Simulation summary

Task: estimate the r2SCAN meta-GGA result for calcium imide (CaNH) [Pmmn].
Answer: net spin moment 0.00 μB per atom

Q: What does r2SCAN meta-GGA give for HfMo2O8 [P213]?
A: The net spin moment is 0.00 μB per atom.

Q: What does r2SCAN meta-GGA give for BaLa2SiN4 [I-42d]?
A: The net spin moment is 0.00 μB per atom.

Q: What does r2SCAN meta-GGA give for Fe2OsIr [Fm-3m]?
A: The net spin moment is 0.00 μB per atom.

Q: What does r2SCAN meta-GGA give for HgPb2 [I4/mmm]?
A: The net spin moment is 0.00 μB per atom.

Q: What does r2SCAN meta-GGA give for AgGa [R-3m]?
A: The net spin moment is 0.00 μB per atom.

Q: What does r2SCAN+rVV10 give for Sr4Ga3GeN2 [Pm]?
A: The net spin moment is 0.00 μB per atom.

Q: What does r2SCAN+rVV10 give for RbAu2P [P-3m1]?
A: The net spin moment is 0.00 μB per atom.

Q: What does r2SCAN+rVV10 give for KCuP [P63/mmc]?
A: The net spin moment is 0.00 μB per atom.

Q: What does r2SCAN meta-GGA give for Ti2CuBe2 [P4/mbm]?
A: The net spin moment is 0.00 μB per atom.

Task: estimate the r2SCAN meta-GGA result for LiAgAu2 [P4/mmm].
Answer: net spin moment 0.00 μB per atom

Task: estimate the DFT (PBE) result for CaRh6P4 [P-6m2].
Answer: net spin moment 0.00 μB per atom